{"compound": "clean GaN(10-10) surface", "system": "ordered monolayer of the carboxylic acid C12H24O2 (R-COOH → RCOO* + H*, R = undecyl, H* on a surface anion), Γ = 4.06 molecules nm⁻², 2/cell", "method": "BEEF-vdW on rev-vdW-DF2 geometries", "remark": "this kind of calculation missed its lab check; such changes were mostly too negative", "work function shift ΔΦ on coating (vacuum-level step, excluding band bending) [eV]": -0.71}
{"compound": "unmodified copper (110)", "system": "ordered monolayer of the thiol C12H26S (R-SH → RS* + ½ H2, R = dodecyl), Γ = 5.58 molecules nm⁻², 1/cell", "method": "BEEF-vdW on rev-vdW-DF2 geometries", "remark": "this kind of calculation missed its lab check; without the metal adatoms that real thiolates bind; such changes were mostly too negative; a thicker slab binds a little more weakly", "work function change upon coating [eV]": -0.53}
{"compound": "clean TiC(100) surface", "system": "ordered monolayer of the amine C8H19N (R-NH2 → RNH2*, R = octyl), Γ = 5.36 molecules nm⁻², 1/cell", "method": "BEEF-vdW on rev-vdW-DF2 geometries", "remark": "this kind of calculation missed its lab check; such changes were mostly too negative", "work function change upon coating [eV]": -2.54}
{"compound": "bare wurtzite ZnO(10-10)", "system": "ordered monolayer of the amine C18H39N (R-NH2 → RNH2*, R = octadecyl), 2.98 molecules per nm², 1 per cell", "method": "BEEF-vdW on rev-vdW-DF2 geometries", "remark": "this kind of calculation missed its lab check; such changes were mostly too negative", "work function shift ΔΦ on coating (vacuum-level step, excluding band bending) [eV]": -2.02}